{"compound": "Mo3Fe3CH2", "space_group": "Fd-3m", "method": "DFT (r2SCAN)", "theoretical density [g/cm^3]": 8.53, "formation energy with respect to competing phases [meV/atom]": 119, "E_coh per atom [eV per atom]": 4.77, "electronic density of states at the Fermi level N(E_F) [per eV per atom]": 0.51}
{"compound": "Y2Fe3CoSi4", "space_group": "P-4m2", "method": "DFT (r2SCAN)", "theoretical density [g/cm^3]": 5.67, "formation energy with respect to competing phases [meV/atom]": 23, "E_coh per atom [eV per atom]": 5.16, "electronic density of states at the Fermi level N(E_F) [per eV per atom]": 0.49}
{"compound": "LaSbS", "space_group": "P21/m", "method": "r²SCAN+rVV10", "theoretical density [g/cm^3]": 6.17, "E_coh per atom [eV per atom]": 5.22, "electronic density of states at the Fermi level N(E_F) [per eV per atom]": 0.038}
{"compound": "Zn2Au2O3", "space_group": "P2/c", "method": "DFT (r2SCAN)", "theoretical density [g/cm^3]": 10.19, "formation energy with respect to competing phases [meV/atom]": 65, "E_coh per atom [eV per atom]": 3.53, "electronic density of states at the Fermi level N(E_F) [per eV per atom]": 0.09}
{"compound": "CoAlCrBSe6", "space_group": "P-31m", "method": "r²SCAN+rVV10", "theoretical density [g/cm^3]": 5.58, "formation energy with respect to competing phases [meV/atom]": 226, "E_coh per atom [eV per atom]": 3.90, "electronic density of states at the Fermi level N(E_F) [per eV per atom]": 0.27}
{"compound": "YFe3Al2", "space_group": "P6/mmm", "method": "DFT (r2SCAN)", "theoretical density [g/cm^3]": 5.47, "formation energy with respect to competing phases [meV/atom]": 69, "E_coh per atom [eV per atom]": 4.44, "electronic density of states at the Fermi level N(E_F) [per eV per atom]": 0.51}
{"compound": "K3SrF5", "space_group": "P21/m", "method": "DFT (r2SCAN)", "theoretical density [g/cm^3]": 2.98, "E_coh per atom [eV per atom]": 4.30}
{"compound": "Ag11Mg11Fe3AlO3F39", "space_group": "P3", "method": "DFT (r2SCAN)", "theoretical density [g/cm^3]": 5.09, "formation energy with respect to competing phases [meV/atom]": 32, "E_coh per atom [eV per atom]": 4.35}
{"compound": "AlSn2Bi", "space_group": "R3m", "method": "r²SCAN+rVV10", "theoretical density [g/cm^3]": 5.86, "formation energy with respect to competing phases [meV/atom]": 44, "E_coh per atom [eV per atom]": 3.26, "electronic density of states at the Fermi level N(E_F) [per eV per atom]": 0.01}
{"compound": "zinc(II) oxide (ZnO)", "space_group": "P42/mcm", "method": "DFT (r2SCAN)", "theoretical density [g/cm^3]": 4.94, "E_coh per atom [eV per atom]": 3.37, "measured": "ZnO (hexagonal, P63mc): density = 5.66 g/cm³, cohesive energy = 3.7563 eV per atom (0 K)"}
{"compound": "YScS3", "space_group": "Pnma", "method": "DFT (r2SCAN)", "theoretical density [g/cm^3]": 3.59, "formation energy with respect to competing phases [meV/atom]": 11, "E_coh per atom [eV per atom]": 5.70, "measured": "YScS3 (orthorhombic, Pna21): density = 3.63 g/cm³ (single crystal, X-ray density)"}
{"compound": "Ba2BiGaO5", "space_group": "P21", "method": "r²SCAN+U", "theoretical density [g/cm^3]": 6.92}
{"compound": "LaYNi2Te5", "space_group": "P21/m", "method": "r²SCAN+rVV10", "theoretical density [g/cm^3]": 6.84, "formation energy with respect to competing phases [meV/atom]": 67, "E_coh per atom [eV per atom]": 4.45, "electronic density of states at the Fermi level N(E_F) [per eV per atom]": 0.37}
{"compound": "GaSi", "space_group": "P-1", "method": "DFT (r2SCAN)", "theoretical density [g/cm^3]": 4.01, "formation energy with respect to competing phases [meV/atom]": 43, "E_coh per atom [eV per atom]": 3.71}
{"compound": "MnAuSi2", "space_group": "P4/nmm", "method": "DFT (r2SCAN)", "theoretical density [g/cm^3]": 9.75, "formation energy with respect to competing phases [meV/atom]": 73, "E_coh per atom [eV per atom]": 4.13, "electronic density of states at the Fermi level N(E_F) [per eV per atom]": 0.22}
{"compound": "MgCo2Si4O10F2", "space_group": "P-1", "method": "r²SCAN+U+rVV10", "theoretical density [g/cm^3]": 3.36, "formation energy with respect to competing phases [meV/atom]": 7}
{"compound": "hafnia (HfO2)", "space_group": "C2/m", "method": "DFT (r2SCAN)", "theoretical density [g/cm^3]": 8.04, "E_coh per atom [eV per atom]": 7.73, "measured": "HfO2 (monoclinic, P21/c): cohesive energy = 7.81 eV per atom (atomization enthalpy at 298 K, thermochemical cycle); HfO2 (tetragonal, P42/nmc): density = 10 g/cm³"}
{"compound": "CaSc2Si2", "space_group": "Pnma", "system": "no spin", "method": "DFT (r2SCAN)", "theoretical density [g/cm^3]": 2.72, "E_coh per atom [eV per atom]": 4.44, "electronic density of states at the Fermi level N(E_F) [per eV per atom]": 0.401}
{"compound": "Mg3Au2Al5", "space_group": "C2/c", "method": "DFT-PBEsol", "theoretical density [g/cm^3]": 5.42, "electronic density of states at the Fermi level N(E_F) [per eV per atom]": 0.06}
{"compound": "ScCrTaO7", "space_group": "P1", "method": "r²SCAN+rVV10", "theoretical density [g/cm^3]": 5.08, "formation energy with respect to competing phases [meV/atom]": 24, "E_coh per atom [eV per atom]": 6.40}
{"compound": "bct5 silicon", "system": "no spin", "method": "DFT (r2SCAN)", "theoretical density [g/cm^3]": 2.67, "E_coh per atom [eV per atom]": 4.30, "electronic density of states at the Fermi level N(E_F) [per eV per atom]": 0.297, "measured": "Si (Fd-3m): cohesive energy = 108 kcal/mol (298 K); Si (cubic, Fd-3m): density = 2.33 g/cm³ (298 K)"}
{"compound": "La2MgMoO6", "space_group": "P21/c", "method": "DFT (r2SCAN)", "theoretical density [g/cm^3]": 6.48, "formation energy with respect to competing phases [meV/atom]": 22, "E_coh per atom [eV per atom]": 6.34}
{"compound": "Mg2Ga2PN5", "space_group": "Cm", "method": "r²SCAN+rVV10", "theoretical density [g/cm^3]": 4.37, "formation energy with respect to competing phases [meV/atom]": 24, "E_coh per atom [eV per atom]": 4.69}
{"compound": "cuprous selenide (Cu2Se)", "space_group": "P41212", "method": "r²SCAN+rVV10", "theoretical density [g/cm^3]": 6.96, "E_coh per atom [eV per atom]": 3.70, "measured": "Cu2Se (phase not stated): density = 6.75 g/cm³ (303 K), cohesive energy = 3.34 eV per atom (heats of formation)"}